DFT results

O vacancy near the SiO2/Si0.75Ge0.25(110) interface, Si0.75Ge0.25 coherently strained to Si, 2-coordinated site (all Si) in amorphous SiO2, 4.7 Å away from interface 2
functional: r²SCAN
remark: one site in one model; one charge is only metastable; the same calculation in HSE06 missed its lab check
thermodynamic charge-state transition energy (+2/+1) from the valence band top of Si0.75Ge0.25: -0.03 eV
thermodynamic charge-state transition energy (+2/0) from the valence band top of Si0.75Ge0.25: -1.48 eV
thermodynamic charge-state transition energy (+1/0) from the valence band top of Si0.75Ge0.25: -2.93 eV